{"compound": "Fe₂HfO₆Sn", "space_group": "No. 1", "method": "r²SCAN+U shifted to the HSE06 gap", "refractive index in the long-wavelength limit": 2.05, "ε_∞": 4.21, "n(589 nm)": 2.10, "long-wavelength birefringence": 0.036, "optical anisotropy Δn (589 nm)": 0.041, "photon energy at which the direct absorption coefficient reaches 1 μm⁻¹ [eV]": 3.35}
{"compound": "Ag₂Pd₈Sc", "space_group": "No. 12", "method": "r2SCAN", "imaginary part of the interband dielectric function at 0.5 eV": 64, "imaginary part of the interband dielectric function at 0.75 eV": 51, "imaginary part of the interband dielectric function at 1 eV": 41, "imaginary part of the interband dielectric function at 1.25 eV": 37, "imaginary part of the interband dielectric function at 1.5 eV": 31, "imaginary part of the interband dielectric function at 2 eV": 24}
{"compound": "AuSnTm", "space_group": "No. 216", "method": "HSE06", "remark": "4f levels left out", "calculated min. direct gap [eV]": 1.47}
{"compound": "Ga₂InIr₃", "space_group": "No. 123", "method": "r2SCAN", "NN Ir–Ga separation [angstrom]": 2.58, "NN Ir–In separation [angstrom]": 2.86}